Calculated properties

compound & symmetry & case & functional & remark & result \\
\hline
zinc-blende InP & F-43m & C on P's site next to P on In's site, charge -1, atom: In with 1 C at 2.32 Å and 3 P at 2.58 to 2.59 Å, 2.3 Å from the defect & r2SCAN ΔSCF & such values missed their lab check, which had only other elements; one k-point can split like atoms by about 0.3 eV & ΔBE(In 3d) vs. defect-free bulk -0.13 eV; initial-state component of the indium 3d XPS chemical shift, referenced to the defect-free host -0.12 eV; final-state contribution to the In 3d core-level shift relative to the perfect crystal -0.01 eV \\
orthorhombic TiSi$_{2}$ & Cmcm & vacancy-mediated migration of Nb, Ti-site substitution plus Ti vacancy, a < c < b cell convention, element-rich limits at the elemental phases or spontaneous vacancy onset, ignoring other compounds & RPBE on r2SCAN geometries & the same calculation in r2SCAN missed its lab check; an upper bound; diffusion in real samples may be far faster & diffusion activation energy at the equilibrium vacancy concentration under Ti-rich conditions 7.38 eV; diffusion activation energy at the equilibrium vacancy concentration under Si-rich conditions 6.00 eV \\
surface reaction Si$_{3}$H$_{8}$* → SiH$_{3}$SiH$_{2}$SiH$_{2}$* + H* over NiSi(111) (Ni/Si termination) at an iPr-amd coverage of 1.3 per nm² & - & 1.54 nm² cell, iPr-amd: N,N'-diisopropylacetamidinate & harmonic transition-state theory on rev-vdW-DF2 & this method missed its lab check on clean surfaces' barriers; an adsorbed state may be short-lived; only a state on top of the layer, and a chemisorbed one may have been missed; it may split as it lands; getting through the layer probably has a higher barrier & log10 k$_{f}$(200 °C) in s⁻¹ 11.6; log10 k$_{f}$(300 °C) in s⁻¹ 11.6; log10 k$_{f}$(400 °C) in s⁻¹ 11.6 \\
vacant O site near the boundary between non-crystalline ZrO$_{2}$ and non-crystalline SiO$_{2}$ & - & interface 2, depth 5.6 Å into a-SiO$_{2}$, 2 silicon neighbors & HSE06 & one site in one model; a metastable level; includes a wider rearrangement of the stack; this method missed its lab check; includes rebonding & mass-weighted structural difference between the equilibrium geometries in charge states +1 and 0 18.0 amu^½ Å \\
amorphous In-Zn-O with In:Zn = 2:1 & - & O atom (bonded to 4 In; 2.48 Å from the defect) at an O vacancy (charge 0; the missing O was bonded to 3 In and 1 Zn; nearest metals In at 1.6 Å, Zn at 1.8 Å, In at 2.0 Å, In at 2.9 Å and In at 3.7 Å) & HSE06 on r2SCAN geometries & such values missed their lab check; a learned potential made the glass; includes a lasting rearrangement of the glass & ¹⁷O quadrupole coupling C_Q (eQV_zz/h) -2.18 MHz \\
2H-WS2 & P63/mmc & Ti on W's site, net spin 0 μB at charge 0 and 1 μB at charge -1 & HSE06 & such values missed their lab check & emission linewidth at 0 K for electron capture by the 0 charge state 0.03 eV; spectral width of the emission at T = 0 K (h⁺ capture, initial q = -1) 0.03 eV \\
amorphous 4:1:1 indium-gallium-zinc oxide & - & O atom (neighbours Ga at 1.88 Å (which has 4 O), Zn at 1.98 Å (4 O), In at 2.12 Å (6 O)), pristine structure from quench run 7, 1 eV line broadening, absolute energy scale set by the measured peak of ZnO & r2SCAN with half a core hole & not checked against measurements; a learned potential made the glass & absolute height of the 1st of 4 peaks in the oxygen K-edge absorption spectrum 0.90 Mb; O K-edge absorption cross section at the 2nd of 4 peaks 1.21 Mb; O K-edge XANES intensity at the top of peak 3 of 4 (as a cross section) 0.47 Mb; O K-edge XAS peak cross-section (peak 4 of 4) 0.46 Mb \\
chlorinated monoclinic HfO$_{2}$($\bar{1}$11) surface at a Cl coverage of 9.2 nm⁻² & - & ligand transfer Cl* + Hhfac → hfac* + HCl, which hands hfac to a top Hf atom (originally bonded to 4 O and 3 Cl), surface unit cell of 1.31 nm² & r2SCAN+rVV10 & a far lower form of the product probably exists; includes the strain of a crowded layer & O-Hf distance of the newly formed bond in the product 2.16 angstrom \\
diamond cubic Si & Fd-3m & Zn on Si's site next to interstitial Cr, charge +1, spin 3/2, about C3v symmetry, nucleus: Si with 4 Si at 2.36 to 2.40 Å and 1 Cr at 2.87 Å, 2.87 Å from the atom with the most spin, mean of 3 alike & DD-PBE0 on HSE06 geometries & may be spin-contaminated; the isotropic part lacks core polarization & isotropic hyperfine interaction with the ²⁹Si nucleus -1.31 MHz; b(²⁹Si) (A∥ = a + 2b) -1.50 MHz \\
amorphous In-Ga-O with In:Ga = 1:5 & - & Ga atom (bonded to 4 O; 3.47 Å from the defect) at interstitial H (charge -1; as H on metal; nearest metals Ga at 1.6 Å, Ga at 2.9 Å, In at 3.4 Å, In at 3.4 Å and Ga at 3.5 Å) & r2SCAN & such values missed their lab check; a learned potential made the glass; usually not the lowest form at this charge & C_Q(⁷¹Ga) -16.2 MHz; EFG asymmetry parameter η 0.75 \\
decomposition of SiCl$_{2}$I* to SiCl$_{2}$* and I* on the Sc/Si-terminated (010) surface of ScSi indexed with c < a < b & - & - & harmonic transition-state theory on RPBE//rev-vdW-DF2 & further bonds break past the saddle & log10 k$_{f}$(200 °C) in s⁻¹ 11.5; log10 k$_{f}$(300 °C) in s⁻¹ 11.6; log10 k$_{f}$(400 °C) in s⁻¹ 11.8; common logarithm of the rate constant of the back reaction in s⁻¹ per site, at 300 °C and unit coverages 1.6 \\
extra H atom at an interstitial site near the amorphous ZrO$_{2}$/amorphous Al$_{2}$O$_{3}$ interface & - & distance to interface 2 = 1.9 Å, in a-ZrO$_{2}$, CN(O) = 1 at q = +1, CN(Zr) = 2 at q = -1 & HSE06 & one site in one model & net magnetic moment (spin only) in charge state -1 0.00 μB; shortest bond length of the H atom, to Zr, charge state -1 1.980 angstrom; Q(H) from IAO analysis, charge state -1 -0.28 e \\
amorphous Ga-Zn oxide (Ga:Zn = 1:2) & - & Zn atom (bonded to 4 O; to 5 O without the defect; 2.33 Å from the defect) at an O vacancy (charge +2; the missing O was bonded to 1 Ga and 3 Zn; nearest metals Zn at 2.3 Å, Zn at 2.8 Å, Zn at 3.3 Å, Zn at 3.3 Å and Zn at 3.6 Å) & LAK on r2SCAN geometries & such values missed their lab check; a learned potential made the glass; includes a lasting rearrangement of the glass & ⁶⁷Zn NMR quadrupolar coupling parameter C_Q 34.0 MHz \\
isolated Pd adatom on Al(111) at an A step (square microfacet) & - & - & r2SCAN+rVV10 & this method missed its lab check on barriers; the adatom is metastable, as it's lower once it enters or rearranges the surface & terrace migration energy for hopping, upper terrace 0.071 eV; ledge diffusion barrier, hopping at the foot of the step 0.654 eV; activation energy for hopping down over the step edge, starting at the upper edge 0.693 eV; ES barrier for descent by hopping, E$_{saddle}$(step) − E$_{saddle}$(terrace) 0.567 eV; step-down diffusion barrier via atomic exchange, relative to the upper-edge site 0.008 eV; saddle-point energy for step descent by exchange relative to the terrace-diffusion saddle point -0.118 eV \\
amorphous 1:4:1 indium-gallium-zinc oxide & - & O atom (neighbours Ga at 1.84 Å (which has 4 O), Ga at 1.88 Å (5 O), Ga at 1.93 Å (5 O)), pristine structure from quench run 8, 1 eV line broadening, absolute energy scale set by the measured peak of ZnO & r2SCAN with half a core hole & not checked against measurements; a learned potential made the glass & absolute height of the 1st of 4 peaks in the oxygen K-edge absorption spectrum 1.17 Mb; O K-edge absorption cross section at the 2nd of 4 peaks 0.98 Mb; O K-edge XANES intensity at the top of peak 3 of 4 (as a cross section) 1.01 Mb; O K-edge XAS peak cross-section (peak 4 of 4) 0.59 Mb \\
clean (100) surface of TiN & - & surface Ti atom (bonded to 5 N, and to Cl of the adsorbate; level with the adsorbate-free surface's top heavy atom; one of 4 alike) beside the adsorbed product of the step TaCl5 → TaCl4* + Cl*, surface coverage 0.86 nm⁻² & PBEsol ΔSCF on r2SCAN+rVV10 geometries & its lab check passed, but had no case like this; the product may have lower forms & ΔBE(Ti 2p3/2) vs. the substrate peak 0.07 eV \\
CHCCHCHO* + O* → CHCCHCO* + OH* step on the (100) surface of Rh & - & - & harmonic transition-state theory on rev-vdW-DF2 & this method missed its lab check on barriers & log10 k$_{fwd}$ (s⁻¹ per site, unit coverages) at 200 °C -0.9; log10 k$_{fwd}$ (s⁻¹ per site, unit coverages) at 300 °C 1.6; log10 k$_{fwd}$ (s⁻¹ per site, unit coverages) at 400 °C 3.3; common logarithm of the rate constant of the back reaction in s⁻¹ per site, at 300 °C and unit coverages 0.8 \\
unsupported w-AlN(0001) film (P6_3mc, 6 cation layers) & - & 2×2 cell, with 1 × (F⁻ added on the positive face and H⁺ added on the negative face) per 33 Å² cell, faces named by its polarization as cut & LDA on r2SCAN+rVV10 geometries & not checked against measurements; the film left that phase as it relaxed, and what it became depends on the search; the bare film is only metastable & reaction energy ΔE per +/− charge pair deposited on the surfaces of the adsorbate-free slab, with HF as reactant (negative if downhill) -8.235 eV \\
unsupported 12-cation-layer ZrO$_{2}$ (201) slab cleaved from the antipolar Pbca phase & - & Miller indices referred to a 10.1 × 5.3 × 5.1 Å cell, clean surface & r2SCAN on r2SCAN+rVV10 geometries & not checked against measurements & E$_{surf}$ (mean of both faces) 1.53 J/m^2; E − E(bulk monoclinic P21/c) 338.6 meV per cation; ΔE$_{bulk}$ of the parent phase relative to the m-phase (P21/c) 39.8 meV per cation; magnitude of the vacuum potential step across the slab 0.00 eV \\
the gas-phase dissociative electron attachment e⁻ + Pt(C2Me2)(CO)2 → Pt(C2Me2)(CO)⁻ + CO & - & C2Me2: 2-butyne & PBE0-D3(BJ)//ωB97X-D3(BJ) & not checked against measurements & thermochemical threshold at 0 K 0.71 eV \\
Ta5N6 & P63/mcm & interstitial F, most stable site, F next to 6 N and 2 Ta, F taken from F2 gas & r2SCAN+rVV10 on rescaled r2SCAN geometries & not checked against measurements; the real crystal is probably full of vacancies, unlike this ideal one & energy of solution ΔE$_{sol}$ (ZPE not included) -0.43 eV; energy of solution corrected for zero-point vibrations using r2SCAN frequencies -0.39 eV \\
amorphous In-Ga-O with In:Ga = 3:1 & - & O atom (bonded to 4 In; 2.86 Å from the defect) at an O vacancy (charge 0; the missing O was bonded to 3 In and 1 Ga; nearest metals In at 1.5 Å, In at 2.4 Å, Ga at 2.5 Å, In at 2.6 Å and In at 2.8 Å) & LAK on r2SCAN geometries & such values missed their lab check; a learned potential made the glass; it may ionize in a larger cell; includes a lasting rearrangement of the glass & ¹⁷O quadrupole coupling C_Q (eQV_zz/h) 2.80 MHz \\
(0001) facet of LaF$_{3}$ & - & ligand transfer F* + AlCl2(CH3) → Cl* + AlFCl(CH3), which hands Cl to a top La atom (originally bonded to 9 F), surface unit cell of 1.33 nm² & rev-vdW-DF2//r2SCAN+rVV10 & not checked against measurements & adsorption energy of the reactant in the initial state, negative when bound -1.91 eV \\
tetragonal SrTiO3 & I4/mcm & Al on Ti's site next to F on O's site, charge +1, spin 1/2, on the O site with 4 Sr and 2 Ti at a mean 2.49 Å, about C1 symmetry, nucleus: O with 1 Al at 1.87 Å, 1 Ti at 2.18 Å and 3 Sr at 2.72 to 2.82 Å, with the most spin, mean of 2 alike & HSE06 & some of the distortion may be the host's own & a$_{iso}$(¹⁷O) -43.3 MHz; electron–nuclear dipolar coupling constant T for ¹⁷O (A∥ = A$_{iso}$ + 2T) -72.8 MHz; oxygen-17 quadrupole coupling constant (QCC) -7.97 MHz; EFG asymmetry parameter η 0.40; atomic spin population (Voronoi partitioning) 0.462 electrons; integrated s spin density inside the atomic PAW sphere 0.009 electrons \\
fourth transition state in the aqueous cleavage of the Zr-O bond of ZrF3-OSi(OH)3 (a cluster model of a silicate of Zr) by HF2⁻ & - & 3 further explicit waters, etchant at 1 mol/L, a path on which the metal first binds the new group; at this point: Zr-O breaks & ωB97M-V/SMD//B3LYP-D4 & - & Zr-O WBO (bond to leaving group) 0.13; IAO atomic charge at the Zr centre 1.89 e; charge of the departing O atom in the intrinsic atomic orbital basis -0.90 e \\
4H-SiC & - & point defect Sc$_\text{C}$, 4H phase, off-center Sc_C(h) in the +1 charge state, akin to a vacancy-interstitial complex & PBEsol (partly with r2SCAN force constants) + T-matrix & not checked against measurements; the defect's scattering is probably a little low; a charged defect's resonance can depend on the cell's size; from a small supercell, whose images affect the defect strongly & minimum resonant phonon-scattering frequency, sharp or broad, from the phase shifts δ(ω) 5.7 THz \\
N on O's site near the interface of amorphous Al2O3 on amorphous In3GaZn2O8 & - & 0.1 Å into the amorphous In3GaZn2O8 from interface 1, at a site bonded to 1 Al + 1 Ga + 1 In & HISS & one site in one model; shallow levels aren't counted; includes a wider rearrangement of the stack; a more oxidized form may be more stable; its depth differs with its charge & q(E$_{F}$ = E$_{VBM}$), a-In$_{3}$GaZn$_{2}$O$_{8}$ 5 e; stable charge state with the Fermi level at the conduction band minimum of a-In$_{3}$GaZn$_{2}$O$_{8}$ -1 e \\
fluorine-terminated m-ZrO$_{2}$($\bar{1}$11) with a F surface density of 18.0 nm⁻² & - & reaction Zr(CH3)3* + F* + CH4(g) → Zr(CH3)4* + HF(g) at a top Zr atom (originally bonded to 6 F; already out on the surface, 6.4 Å from its lattice site), for a reconstructed variant of the surface, lateral cell area 1.33 nm² & HSE06-D3(BJ)//r2SCAN+rVV10 & not checked against measurements; the surface has many rebuilt forms, and lower ones may exist; the surface is metastable, as it has a lower form & energy of reaction for ligand uptake 2.79 eV \\
fluorinated bixbyite In$_{2}$O$_{3}$(111) with 3.4 F/nm² & - & ligand transfer F* + Al(C2H5)3 → C2H5* + AlF(C2H5)2, which hands C2H5 to a top In atom (originally bonded to 3 O and 3 F), surface unit cell of 1.78 nm² & r2SCAN+rVV10 & - & Bader charge of the reacting In atom at the transition state 1.79 e; Bader charge of the reacting F atom at the transition state -0.90 e; Bader charge of the reacting Al atom at the transition state 2.41 e; Bader charge of the reacting C atom at the transition state -0.54 e \\
extra O atom at an interstitial site near the amorphous HfO$_{2}$/amorphous Al$_{2}$O$_{3}$ interface & - & charge-dependent bonding (+1: 1 Al + 1 O, -2: 3 Al), 5.5 Å within a-Al$_{2}$O$_{3}$ from interface 1 & HSE06 & one site in one model; not converged with the cell's size; this method missed its lab check & spacing of the (q/q−1) and (q+1/q) charge transition levels, U_eff = ε(q/q−1) − ε(q+1/q), at q = -1 -0.10 eV \\
the reaction HCOOH* → COOH* + H* on Ir(111) precovered with 3.9 CO per nm² & - & 1.03 nm² cell & harmonic transition-state theory on rev-vdW-DF2 & this method missed its lab check on clean surfaces' barriers; any barrier to entering the layer is left out & common logarithm of the reaction probability per surface collision from the gas phase at 300 °C, layer blocking not included -5.0 \\
thermal ALD of HfSi on Si-terminated HfSi(210) (axes b < c < a) from HfCp2Cl2, then SiHCl3, then H2 & - & doses: 10 Pa for 2 s then 100 Pa for 10 s then 100 Pa for 10 s, with 5 s purges & a mean-field microkinetic model on r2SCAN+rVV10//rev-vdW-DF2 (worse than guessing on published processes) & this model missed its lab check; the model has no sink for the precursor's carbon, so any that stays limits growth; some by-products' volatility is assumed; no growth of HfSi; that may be false, as this functional puts deposition too far uphill; not yet steady & net Hf atom uptake per ALD cycle at 200 °C 0.00 atoms/nm²; net Si atom uptake per ALD cycle at 200 °C 0.025 atoms/nm² \\